ordered SnS0.25Se1.75 (#156); rev-vdW-DF2; ΔH_f -0.36 eV atom⁻¹
FeCoB2 (#11); PBE; ΔH_f -0.37 eV atom⁻¹
ordered Hf0.75Zr0.25N (#15); LAK (remark: doubtful: it includes the strain energy of another functional's geometry); ΔH_f -1.80 eV atom⁻¹
SnZn3Zr4O12 (#204); MACE-MPA-0 (machine-learned potential); ΔH_f -2.58 eV atom⁻¹
β1-Cu3Al (#225); PBEsol; ΔH_f -0.18 eV atom⁻¹; vs measured: Cu3Al (phase not stated): formation enthalpy = -16.8 kcal/mol (298 K)
B3AlN2Sb2 (P3m1); rSCAN (remark: doubtful: it includes the strain energy of another functional's geometry); ΔH_f 0.28 eV atom⁻¹
carborundum (SiC) (#166); optB86b-vdW (remark: doubtful: it includes the strain energy of another functional's geometry); ΔH_f 0.47 eV atom⁻¹; vs measured: SiC (β, cubic, F-43m): formation enthalpy = -65.3 kJ/mol (298 K)
W2Ge3C5 (I-4m2); PBEsol; ΔH_f 0.56 eV atom⁻¹
BVGe2 (#160); PBEsol (remark: not the ground state; doubtful: it includes the strain energy of another functional's geometry); ΔH_f 0.69 eV atom⁻¹
InAl3C3 (#187); PW91 (remark: doubtful: it includes the strain energy of another functional's geometry); ΔH_f 0.26 eV atom⁻¹
ordered Ge0.5Si2.5N4 (#166); r2SCAN; ΔH_f -0.91 eV atom⁻¹
AuCu3-type YIn3 (#221); optB88-vdW; ΔH_f -0.44 eV atom⁻¹
Cd4TeO7 (#216); LDA; ΔH_f -1.12 eV atom⁻¹
Ti2TaMoAl12 (P4/mmm); PBEsol; ΔH_f -0.36 eV atom⁻¹
Ta3Mo3Al2C4 (#156); revTPSS (remark: doubtful: it includes the strain energy of another functional's geometry); ΔH_f -0.46 eV atom⁻¹
TiHf2NbSi4 (Pmmm); MACE-MPA-0 (machine-learned potential); ΔH_f -0.44 eV atom⁻¹